We ran ensemble Monte Carlo (on r2SCAN's valleys corrected by HSE06, with an input set by hand) on LaCuOS (lanthanum copper oxysulfide) (space group #129) (bands: hse06, direction: fastest, kelvin: 300, field: 100, length: 50, mass: 0.2) (remark: with an input chosen by hand) and found that its average electron transit velocity for the first 50 nm traveled in a 100 kV/cm field is 1.30 10⁷ cm/s and its electron drift mobility in the field direction from Monte Carlo simulation is 200 cm²/Vs.